Calculated properties

PtN<sub>2</sub>O<sub>2</sub> (space group No. 166), point defect Pd<sub>Pt</sub>, 1 out of 7 by optB88-vdW => calculated widest gap near the Fermi level 1.157 eV, calculated gap between filled and empty levels 1.157 eV
MoO<sub>2</sub>Cl<sub>2</sub>, point defect N<sub>O</sub> (site 2 of 2) in a sheet, 12.5% N substitution by r2SCAN => calculated widest gap near the Fermi level 1.853 eV, calculated gap between filled and empty levels 0.523 eV
NaAgC2N2 (space group R-3m), Cd substituting for Ag, 1 in 4 by HSE06 (remark: doubtful: the k-mesh, or the interpolation on it, may be too coarse) => calculated widest gap near the Fermi level 3.042 eV, net spin moment of the cell 0.000 μB, largest spin moment on one atom 0.000 μB
SrClBr (space group No. 6), point defect V<sub>Cl</sub><sup>×</sup> (4-fold site), periodic cell with 24 atoms by RS-DDH => calculated widest gap near the Fermi level 4.225 eV, calculated gap between filled and empty levels 2.096 eV, net spin moment of the cell 1 μB, largest spin moment on one atom 0.026 μB
Pd<sub>10</sub>Na<sub>20</sub>S<sub>19</sub>O (space group No. 8) by PBEsol => calculated widest gap near the Fermi level 0.919 eV, calculated gap between filled and empty levels 0.919 eV
BaTiO3 (space group Amm2), Mg substituting for Ti, 1 in 8 by HSE06 (remark: doubtful: the cell isn't fully relaxed) => calculated widest gap near the Fermi level 3.429 eV, calculated gap between filled and empty levels 0.244 eV, net spin moment of the cell 2 μB, largest spin moment on one atom 0.415 μB; vs experiment: BaTiO3 (P4mm): band gap = 3.3 eV (n-type)
Cd<sub>3</sub>O<sub>2</sub>S (space group No. 9), point defect Au<sub>Cd</sub> (next to 3 O), 1 out of 18 by evGW0@r2SCAN (remark: doubtful: the k-mesh, or the interpolation on it, may be too coarse) => calculated widest gap near the Fermi level 0.592 eV, calculated gap between filled and empty levels 0.592 eV
CaV2O5 (space group Pmmn) by r2SCAN (remark: not the ground state) => calculated widest gap near the Fermi level 1.338 eV, calculated gap between filled and empty levels 0.949 eV
Ti<sub>2</sub>HfSiO<sub>8</sub> (space group No. 35) by DD-r2SCANH => calculated widest gap near the Fermi level 3.759 eV, calculated gap between filled and empty levels 3.759 eV
AgMgKS<sub>2</sub> (space group No. 13), point defect O<sub>i</sub><sup>×</sup>, periodic cell with 40 atoms by r2SCAN => calculated widest gap near the Fermi level 2.634 eV, calculated gap between filled and empty levels 2.634 eV
BaGe<sub>3</sub>Se<sub>4</sub> (space group No. 6), point defect V<sub>Se</sub><sup>×</sup> (site 2 of 4), periodic cell with 32 atoms by PBEsol => calculated widest gap near the Fermi level 0.445 eV, calculated gap between filled and empty levels 0.064 eV
RbNaPtF6 (space group P312) by r2SCAN => calculated widest gap near the Fermi level 3.258 eV, calculated gap between filled and empty levels 3.258 eV